{"compound": "hydroxylated α-cristobalite SiO2(101) (single silanols, 4.9 OH/nm²)", "system": "reaction O-WF5* + MeOH → O-WF4(OMe)* + HF (co-reactant's ligand exchange; following O-H* + WF6 → O-WF5* + HF; the grafted W is bonded to one O of the surface), 1.63 nm² surface cell", "method": "HSE06-D3(BJ)//r2SCAN+rVV10", "remark": "not checked against measurements", "adsorption energy before reaction (negative if bound) [eV]": -0.84, "reaction energy (from the separated reactants to the separated products) [eV]": -0.28, "reaction energy (from the separated reactants to the adsorbed products, before desorption) [eV]": -0.66, "desorption energy of the gaseous product [eV]": 0.38}